Simulation summary

crystal & symmetry & theory & remark & mixing energy relative to Ga$_{2}$S$_{3}$ and In$_{2}$S$_{3}$ in the Cc structure [meV/atom] \\
\hline
InGaS$_{3}$ & Cc & WC & doubtful: it includes the strain energy of another functional's geometry & 15.31 \\
ordered In$_{1.5}$Ga$_{0.5}$S$_{3}$ & P1 & GGA-PBEsol & doubtful: the cell and its end members may not have kept one structure & 18.51 \\